Computed values

Calculations on SnCdS2 (P4/mmm) with DFT (LDA) yield a DOS within ~0.2 eV of E_F of 0.181 states/eV per atom and a Fermi velocity averaged over the Fermi surface of 7.109 10⁵ m/s.

With PBE+U, we obtain for Eu4La3Pt4Ni12 (I-42m) a magnetic moment of 1.20 μ_B/atom.